Calculated properties

Zr2GaSb3 (space group P-4m2) by PBEsol -> volume per atom 21.9 Å^3/atom
chalcopyrite magnesium germanium arsenide, Cr(Ge) by the study of a defect (r²SCAN, against HSE06's band edges) -> ΔEf of the defect at midgap under optimal growth conditions for its formation 1.40 eV
CaCuAs2 (100) (space group Pnma), sites: 1 by RPA, on RPBE's structures -> ΔE_ads of OH at the RPA level -0.94 eV, ΔE_ads of OOH at the RPA level 2.12 eV, RPA adsorption energy difference (OH minus OOH) -3.06 eV
ordered Mg0.5Zn0.5Se (space group Pmn2_1) by HSEsol -> calculated minimum vertical gap between the valence and conduction bands 2.87 eV, calculated band gap in the presence of spin-orbit coupling 2.74 eV, density 4.27 g/cm^3, energy above the lowest-energy combination of other phases 26 meV per atom
Mg2Zr3O8 (space group C2/m) by r²SCAN -> magnetic moment 0.00 Bohr magnetons per atom
Y2ScN3 (space group P-3m1) by r²SCAN+rVV10 -> volume per atom 13.5 Å^3/atom
Ca2HfO4 (space group Pbam), ion: Cu, by: interstitial, directions: 1 by r²SCAN (on a learned potential's structures, which DFT didn't relax again where its forces were small, with any size correction from that potential's own relaxations) (remark: here with no correction for the supercell's size) -> Em (Cu_i, lowest-barrier path) 0.439 eV
Re2N (space group P6_3/mmc) by PBEsol -> shear modulus G 205 GPa, modulus of elasticity 530 GPa
ScHf2N3 (space group P-3m1), Li(i) by r²SCAN -> Li binding energy (one added atom) -3.84 eV, insertion voltage V_ins (one Li atom added) -3.84 V, volume occupied by a single inserted Li atom 6.6 Å3, change in the cell's net magnetic moment due to a single lithium interstitial 0.00 Bohr magnetons
thortveitite-type yttrium disilicate by r²SCAN -> r2SCAN high-frequency relative permittivity 3.06
Heusler Au2ZrIn (space group Fm-3m) by r²SCAN+rVV10 -> magnetic moment 0.00 Bohr magnetons per atom
Ta2NbRh3 (space group Pmma) by r²SCAN -> density 13.51 g/cm^3, energy above the lowest-energy combination of other phases 37 meV per atom, atomisation energy per atom 6.92 eV atom⁻¹, DOS at EF 0.77 per eV per atom
Ba3Nb4O13 (space group C2/c) by r²SCAN -> volume per atom 19.6 Å^3/atom
Mn3N (space group P6_322) by optB86b-vdW -> magnetic moment 0.00 Bohr magnetons per atom
SnSi23 (space group Pm-3n) by r²SCAN -> formation energy per atom 0.15 eV atom⁻¹
stannite copper cadmium tin sulfide by HSE06 -> calculated minimum vertical gap between the valence and conduction bands 1.09 eV [experimental value: band gap = 1.29 eV (stannite, direct)]
Ca8In3 (space group P-1) by r²SCAN+rVV10 (remark: the magnetic order is undecided) -> maximum local moment m_max 0.10 Bohr magnetons, magnetization 0.02 T, unsigned degree of spin polarisation at EF 42 %
SrCu2Al3 (space group Cmcm) by r²SCAN+rVV10 -> formation energy per atom -0.34 eV atom⁻¹
spinel CdSc2Se4 by G0W0@r²SCAN (with r²SCAN's spin-orbit coupling added) -> calculated smallest direct gap from G0W0 with spin-orbit coupling 1.71 eV, calculated direct QP gap minus fundamental QP gap (G_0W_0, SOC included) 0.00 eV
antiperovskite Ti3InN by r²SCAN -> density 6.13 g/cm^3, energy above the lowest-energy combination of other phases 28 meV per atom, atomisation energy per atom 5.22 eV atom⁻¹, DOS at EF 0.43 per eV per atom [experimental value: density = 6.15 g/cm³ (cubic, X-ray density)]
Ba18Sr35PbO54 (space group P1) by r²SCAN -> volume per atom 18.5 Å^3/atom
SrLa17Sc6O36 (space group P1) by HSE06 -> density 5.54 g/cm^3, energy above the lowest-energy combination of other phases 56 meV per atom
Hg3Cd8RuSe12 (space group P1) by r²SCAN+rVV10 -> formation energy per atom -0.47 eV atom⁻¹
cobalt antimony sulfide (space group P2_13), Ag(i) by r²SCAN, against HSE06's band edges -> deepest defect energy level (above the VBM or below the CBM, whichever is closer) 0.29 eV
La2WO6 (011) (space group Pmn2_1) by r²SCAN (remark: perhaps lowered by a distortion) -> γ_surf 0.85 J m-2
chalcopyrite copper indium telluride by r²SCAN -> magnetic moment 0.00 Bohr magnetons per atom
stibnite (Sb2S3) (space group Pnma) by r²SCAN+rVV10 -> formation energy per atom -0.29 eV atom⁻¹ [experimental value: formation enthalpy = -36 kcal/mol (298 K)]
Sc3Rh2In3 (10-10) (space group P-62m) by RPA, on RPBE's structures -> ΔE_ads of OH at the RPA level -2.24 eV, RPA adsorption energy of O -2.17 eV, E_ads(O) − E_ads(OH) (RPA) 0.07 eV
YPd2O4 (112) (space group I4_1/a) by r²SCAN -> γ_surf 1.68 J m-2
CaNi4O8 (space group R-3m) by r²SCAN+U -> shear modulus G 59 GPa, modulus of elasticity 150 GPa
Sc3In2Ga (space group P4/mmm) by r²SCAN -> volume per atom 21.0 Å^3/atom
TiCr2 (space group Fd-3m), dilute As dopant by r²SCAN -> E_sol(As_Ti) 0.77 eV, enthalpy of solution of As substituting for Ti at the solubility limit 3.72 eV, misfit volume of substitutional arsenic on the titanium sublattice -3.1 Å3